| formula | system | method | theoretical gap between filled and empty levels [eV] |
|---|---|---|---|
| 8H-SiC | substitutional Ir impurity at the Si site (site 3 of 4), x_Ir = 12.5% | B3LYP | 0.000 |